| formula | space group | functional | absorption of a small sphere in water (400 to 700 nm) [μm²/μm³] | absorption of a small sphere in water (700 to 1350 nm) [μm²/μm³] |
|---|---|---|---|---|
| SbSe3Y4 | Cmmm, orthorhombic | r2SCAN+rVV10 | 22 | 18 |